LDA+U gives TiO2 in Pnma a calculated band gap of 3.30 eV. In the lab, TiO2 (anatase, I41/amd) shows a band gap of 3.23 eV.